First-principles data

Ga2NbPO8 [P-4] / PET-OMAD-S (machine-learned potential) / atomic volume 18.2 A^3/atom